Simulation summary

Formula; Case; Functional; Remark; Maximum cross section σ_max of the sole O K-edge absorption peak [Mb]
low-density a-InGaZnO4 model with ρ = 5.24 g·cm⁻³; mean spectrum of 8 random O atoms, defect-free, quenched sample 3, 1 eV broadening, energy scale calibrated to ZnO's measured peak; r2SCAN with half a core hole; "not checked against measurements; a learned potential made the glass"; 0.99